First-principles data

| Crystal | System | Theory | Remark | Initial-state O 1s binding-energy shift (relative to its element's mean in the defect-free film) [eV] | Initial-state O 1s binding-energy shift (relative to the same atom without the defect) [eV] |
|---|---|---|---|---|---|
| a-InGaZnO4 model prepared by cooling at 3 K/ps | O atom (neighbours Ga at 1.79 Å (which has 3 O), In at 2.14 Å (5 O), In at 2.25 Å (6 O); 1.99 Å from the defect) at an O vacancy (charge +2; the missing O was bonded to 1 In and 2 Ga; nearest metals Ga at 2.2 Å, In at 2.5 Å, Ga at 2.7 Å, Ga at 3.2 Å and In at 3.7 Å) | r²SCAN | not checked against measurements; a learned potential made the glass; includes a lasting rearrangement of the glass; without the cell's charged background, about 0.2 eV higher per unit of positive charge; with the core hole its sign may differ | 0.45 | 1.02 |